## gallium nitride (GaN), Ga-site vacancy adjacent to an interstitial F atom, N↑ − N↓ equivalent to 1 μB at q = +1 and 2 μB at q = 0
hybrid DFT (HSE06) results
remark: the spin is unsure; may be a broken-symmetry spin state; the same atoms are lower as another defect; such energies were too low in their lab check
vertical optical emission energy, conduction band to defect, charge +1 before capture: 1.64 eV
vertical defect-to-conduction-band transition energy, initial charge 0: 2.75 eV
vertical PL energy, valence band hole captured by the defect at q = 0: 0.46 eV
vertical photoionization energy for hole emission from charge state +1: 1.57 eV